Calculated properties

Compound & System & Functional & Remark & Result \\
\hline
glassy MgAl2O4 & reaction Mg-O + HF → Mg-F + H-O of one molecule with one Mg-O bond, one site picked for a low TS, d(Mg–O) = 2.01 Å, CN(attacked Mg) = 5 O, CN(leaving O) = 2 Al + 1 Mg, angles to the bond at O = 98°, 151° & r2SCAN+rVV10 & a learned potential made the glass; the attacked bond doesn't fully break & ZPE correction to the TS energy (relative to the gas-phase molecule and the empty glass) 0.05 eV \\
glassy GeSe2 & reaction Ge-Se + HCl → Ge-Cl + H-Se of one molecule with one Ge-Se bond, scissile bond of 2.4 Å chosen to give a low-energy product, attacked Ge center 4-fold coordinated by Se, departing Se 2-fold by Ge with a bond angle of 79° & r2SCAN+rVV10 & a learned potential made the glass; the highest of 3 saddles & ZPE correction to the TS energy (relative to the gas-phase molecule and the empty glass) 0.00 eV \\
glassy Y2Si2O7 & reaction Si-O + NH3 → Si-NH2 + H-O of one molecule with one Si-O bond, for cleavage of one typical Si–O bond of length 1.64 Å, Si center bound to 4 O, departing O bound to 1 Si and 2 Y, angles at O of 121° and 128° to the bond & r2SCAN+rVV10 & a learned potential made the glass; other bonds change too; the highest of 4 saddles; the H passes by way of another atom; rough, as the saddle's unstable mode wasn't resolved; a higher saddle may lie on the way & ZPE correction to the TS energy (relative to the gas-phase molecule and the empty glass) 0.10 eV \\
glassy La2Hf2O7 & reaction La-O + NH3 → La-NH2 + H-O of one molecule with one La-O bond, one typical reaction site, bond length 2.57 Å, first shell of the attacked La: 6 O, of the leaving O: 4 La at 97°, 98° and 146° to the bond & r2SCAN+rVV10 & a learned potential made the glass; other bonds change too; the attacked bond doesn't fully break; a higher saddle may lie on the way & ZPE correction to the TS energy (relative to the gas-phase molecule and the empty glass) 0.04 eV \\
Ge(100)-(2×1) slab fully H-capped at the dimers, one H per dimer atom & etch step Br(g) → Br (on its neighbour Ge), with none of the surface's bonds parted (the first reaction of Br• near the Ge-Ge back bond of (*Ge)GeBr3; once the site has reacted with 2 HBr), lateral cell area of 1.28 nm² & r2SCAN+rVV10 & its electronic state is in doubt; the etchant has already bound at the start; the saddle may be that of another motion; without the halogen atom's spin-orbit coupling & ZPE correction to ETS (referenced to separated reactants) 0.01 eV \\
glassy As2Se3 & reaction As-Se + HF → As-F + H-Se of one molecule with one As-Se bond, scissile bond of 2.43 Å chosen to give a low-energy product, attacked As center 3-fold coordinated by Se, departing Se 2-fold by As with a bond angle of 88° & r2SCAN+rVV10 & a learned potential made the glass; other bonds change too; the highest of 3 saddles & ZPE correction to the TS energy (relative to the gas-phase molecule and the empty glass) -0.05 eV \\
glassy Ta2O5 & reaction Ta-O + CH3OH → Ta-OCH3 + H-O of one molecule with one Ta-O bond, single reaction site picked for a low TS: breaking bond 1.9 Å, first shell of attacked Ta 6 O, first shell of leaving O 2 Ta, angle at leaving atom 130° & r2SCAN+rVV10 & a learned potential made the glass; other bonds change too; the attacked bond doesn't fully break & ZPE correction to the TS energy (relative to the gas-phase molecule and the empty glass) 0.01 eV; ΔZPE of reaction (vs. free molecule + bare glass) 0.10 eV \\
glassy La2O3 & reaction La-O + H2 → La-H + H-O of one molecule with one La-O bond, a single bond of length 2.44 Å selected for low TS energy, target La bound to 6 O, departing O bound to 4 La at 90°, 119° and 137° from the bond & r2SCAN+rVV10 & a learned potential made the glass; the attacked bond doesn't fully break & ZPE correction to the TS energy (relative to the gas-phase molecule and the empty glass) 0.10 eV \\
bare Pt(111) & reaction MoOCl4 → MoOCl3* + Cl* (dissociative adsorption), 1.07 nm² cell & r2SCAN+rVV10 & its electronic state is in doubt; the saddle covers only a later part of the step & zero-point vibrational energy (ZPVE) correction to the TS energy, relative to the separated reactants 0.00 eV \\
amorphous SiOCN with 11% H (modelled as Si40O40N18C10H14) & reaction Si-O + CH3OH → Si-OCH3 + H-O of one molecule with one Si-O bond, at one 1.6 Å bond picked as typical, with the attacked Si bonded to 3 O and 1 C, and the leaving O to 2 Si at an angle of 120° to the bond & r2SCAN+rVV10 & the glass is a bond-switching model; rough, as the saddle's unstable mode wasn't resolved; the attacked bond doesn't fully break; a higher saddle may lie on the way & ZPE correction to the TS energy (relative to the gas-phase molecule and the empty glass) 0.04 eV \\
Si(100)-(2×1) slab fully Br-capped at the dimers, one Br per dimer atom & etch step (*Si)2(*SiBr)SiBr + Cl(g) → (*Si)2SiBrCl + *SiBr• (Cl• breaking the Si-Si dimer bond), lateral cell area of 1.18 nm² & r2SCAN+rVV10 & without the halogen atom's spin-orbit coupling & ZPE correction to ETS (referenced to separated reactants) 0.00 eV; zero-point vibrational energy correction to the adsorption energy before reaction 0.01 eV; zero-point energy correction to the reaction energy, from separated reactants to product 0.03 eV \\
borophosphosilicate glass (Si28B6P4O75, B:P:Si = 3:2:14) & reaction Si-O + CH3OH → Si-OCH3 + H-O of one molecule with one Si-O bond, for one representative 1.6 Å Si–O bond, attacked Si coordinated by 4 O, leaving O by 2 Si, Si–O–Si angle 138° & r2SCAN+rVV10 & the glass is a bond-switching model; a higher saddle may lie on the way & ZPE correction to the TS energy (relative to the gas-phase molecule and the empty glass) -0.01 eV \\
glassy SnO2 & reaction Sn-O + CH3OH → Sn-OCH3 + H-O of one molecule with one Sn-O bond, one 2.09 Å bond screened for low product energy, nearest neighbours 6 O for the attacked Sn and 3 Sn for the leaving O, whose remaining bonds lie 106° and 124° from this one & r2SCAN+rVV10 & a learned potential made the glass; a higher saddle may lie on the way & ZPE correction to the TS energy (relative to the gas-phase molecule and the empty glass) 0.12 eV \\
amorphous SiBCN with 8 at.% H (Si28B24N54C8H10 model) & reaction B-N + HBr → B-Br + H-N of one molecule with one B-N bond, one 1.47 Å bond screened for low product energy, nearest neighbours 3 N for the attacked B and 3 B for the leaving N, whose remaining bonds lie 96° and 118° from this one & r2SCAN+rVV10 & the glass is a bond-switching model; this glass's gap and easiest reactions may be those of defects; the attacked bond doesn't fully break & ZPE correction to the TS energy (relative to the gas-phase molecule and the empty glass) -0.05 eV; ΔZPE of reaction (vs. free molecule + bare glass) 0.18 eV \\
methyl-terminated OSG (SiCOH) with Me/Si ≈ 0.33 (Si30C10O55H30 cell) & reaction Si-O + H2S → Si-SH + H-O of one molecule with one Si-O bond, for one representative 1.62 Å Si–O bond, attacked Si coordinated by 4 O, leaving O by 2 Si, Si–O–Si angle 136° & r2SCAN+rVV10 & the glass is a bond-switching model; the highest of 2 saddles; rough, as the saddle's unstable mode wasn't resolved & ZPE correction to the TS energy (relative to the gas-phase molecule and the empty glass) 0.12 eV \\